According to r²SCANh, Nb8TiY7O32 in #5 (remark: the magnetic order is undecided) has a largest atomic moment of 0.78 μB and a magnetisation of 0.02 T.
At the r2SCAN level, Y2Ni16Zn in R3m shows a largest atomic moment of 0.56 μB, a magnetisation of 0.36 T, a size of the spin polarisation at Fermi level of 70 % and a lead of parallel spins over the best other order of 29 meV per magnetic atom.
At the r²SCAN+rVV10 level, Rb2TcI4Br2 in I4/mmm shows a largest atomic moment of 2.20 μB, a magnetisation of 0.00 T and a lead of parallel spins over the best other order of -14 meV per magnetic atom.
According to r2SCAN, Ca8La in I4/mmm has a largest atomic moment of 0.79 μB, a magnetisation of 0.00 T, a size of the spin polarisation at Fermi level of 0.00 % and a lead of parallel spins over the best other order of -26 meV per magnetic atom.
According to r²SCAN+U, CoCs2SiO4 in #82 has a largest atomic moment of 2.51 μB, a magnetisation of 0.00 T and a lead of parallel spins over the best other order of -1 meV per magnetic atom.
According to r2SCAN, Be8MnSi7As12P4 in #1 (remark: the magnetic order is undecided) has a largest atomic moment of 3.48 μB, a magnetisation of 0.06 T, a size of the spin polarisation at Fermi level of 100 % and a lead of parallel spins over the best other order of -2 meV per magnetic atom.
According to r²SCANh, WGa16Bi8S31 in #1 has a largest atomic moment of 2.20 μB and a magnetisation of 0.03 T.
At the r2SCAN level, Zr4AlCa4Ge7O28 in #1 (remark: the magnetic order is undecided) shows a largest atomic moment of 0.61 μB, a magnetisation of 0.02 T and a lead of parallel spins over the best other order of 0.0 meV per magnetic atom.
According to r2SCAN, CuFeIrS4 in Imma has a largest atomic moment of 1.98 μB, a magnetisation of 0.00 T, a size of the spin polarisation at Fermi level of 0.00 % and a lead of parallel spins over the best other order of -5 meV per magnetic atom.
At the r2SCAN level, Ru11Co5 in #123 shows a largest atomic moment of 2.26 μB, a magnetisation of 1.28 T, a size of the spin polarisation at Fermi level of 23 % and a lead of parallel spins over the best other order of 14 meV per magnetic atom.
At the r2SCAN level, AlTm2C in #194 (remark: 4f moments left out; the magnetic order is undecided) shows a largest atomic moment of 0.05 μB, a magnetisation of 0.03 T and a size of the spin polarisation at Fermi level of 65 %.
According to r2SCAN, Mn5Rh2 in C2/m has a largest atomic moment of 3.79 μB, a magnetisation of 0.00 T, a size of the spin polarisation at Fermi level of 0.00 % and a lead of parallel spins over the best other order of -243 meV per magnetic atom.
At the r²SCAN+rVV10 level, FeTe in Cmme shows a largest atomic moment of 3.06 μB, a magnetisation of 0.00 T and a lead of parallel spins over the best other order of -133 meV per magnetic atom. In experiments on FeTe (P4/nmm), the ordered moment is 2 μB (for Fe).
At the r²SCANh level, Ca8Ge7AsO24 in P-1 shows a largest atomic moment of 0.18 μB and a magnetisation of 0.03 T.
According to r2SCAN, Cr4Zr2Si5 in #72 has a largest atomic moment of 1.86 μB, a magnetisation of 0.00 T, a size of the spin polarisation at Fermi level of 0.00 % and a lead of parallel spins over the best other order of -63 meV per magnetic atom.
According to r²SCAN+rVV10, orthorhombic perovskite GaGdO3 has a largest atomic moment of 6.86 μB, a magnetisation of 0.00 T and a lead of parallel spins over the best other order of -2 meV per magnetic atom.
At the r2SCAN level, Ba5Sb3 in #193 (remark: the magnetic order is undecided) shows a largest atomic moment of 0.06 μB and a magnetisation of 0.03 T.
At the r²SCAN+rVV10 level, TaCrSe5 in #11 (remark: the magnetic order is undecided) shows a largest atomic moment of 2.82 μB, a magnetisation of 0.22 T, a size of the spin polarisation at Fermi level of 34 % and a lead of parallel spins over the best other order of 2 meV per magnetic atom.
According to r2SCAN, Al9Co3U2 in #63 has a largest atomic moment of 2.16 μB, a magnetisation of 0.00 T, a size of the spin polarisation at Fermi level of 0.00 % and a lead of parallel spins over the best other order of -24 meV per magnetic atom.
According to r²SCAN+U+rVV10, V2In2O7 in #12 (remark: the magnetic order is undecided) has a largest atomic moment of 0.85 μB, a magnetisation of 0.16 T and a lead of parallel spins over the best other order of 0.0 meV per magnetic atom.
According to r2SCAN, TcBe35O36 in #8 has a largest atomic moment of 0.48 μB, a magnetisation of 0.00 T and a lead of parallel spins over the best other order of -2 meV per magnetic atom.
According to r2SCAN, Cu2MgCe2 in #127 (remark: the magnetic order is undecided) has a largest atomic moment of 0.97 μB, a magnetisation of 0.00 T and a size of the spin polarisation at Fermi level of 0.00 %.
At the r2SCAN level, Fe2Ni3 in I4/mmm shows a largest atomic moment of 2.96 μB, a magnetisation of 1.64 T, a size of the spin polarisation at Fermi level of 55 % and a lead of parallel spins over the best other order of 31 meV per magnetic atom. Experiment gives Fe0.4Ni0.6 (alloy, Fm-3m) a saturation moment per atom of 1.45 μB.
At the r²SCAN+U level, ordered Ba0.75Ca0.25CrP2O8 in #5 (remark: the magnetic order is undecided) shows a largest atomic moment of 1.80 μB, a magnetisation of 0.15 T and a lead of parallel spins over the best other order of 0.0 meV per magnetic atom.
According to r2SCAN, Ga24AuB7N32 in #1 (remark: the magnetic order is undecided) has a largest atomic moment of 0.39 μB, a magnetisation of 0.03 T and a lead of parallel spins over the best other order of -1 meV per magnetic atom.
At the r2SCAN level, Al3PdGd2 in #194 shows a largest atomic moment of 7.33 μB, a magnetisation of 1.51 T, a size of the spin polarisation at Fermi level of 36 % and a lead of parallel spins over the best other order of 15 meV per magnetic atom.
At the r²SCAN+rVV10 level, CaScSb in I4/mmm (remark: the magnetic order is undecided) shows a largest atomic moment of 0.50 μB, a magnetisation of 0.11 T, a size of the spin polarisation at Fermi level of 51 % and a lead of parallel spins over the best other order of 1 meV per magnetic atom.
At the PBE0 level, Ca3La2Ag3TiF18 in P1 shows a largest atomic moment of 0.77 μB, a magnetisation of 0.03 T and a lead of parallel spins over the best other order of 0.0 meV per magnetic atom.
According to HSE06, Ca3Mn2O7 in Cmc21 has a largest atomic moment of 2.53 μB, a magnetisation of 0.00 T and a lead of parallel spins over the best other order of -35 meV per magnetic atom.
According to r²SCAN+U, VMn2O5 in #15 has a largest atomic moment of 4.11 μB, a magnetisation of 0.00 T and a lead of parallel spins over the best other order of -12 meV per magnetic atom.
According to r2SCAN, FeCo2B in Pnma has a largest atomic moment of 2.79 μB, a magnetisation of 1.71 T and a size of the spin polarisation at Fermi level of 54 %.
According to PBEsol, Ir8MgCu8Sr15O48 in #1 has a largest atomic moment of 0.88 μB, a magnetisation of 0.00 T and a size of the spin polarisation at Fermi level of 14 %.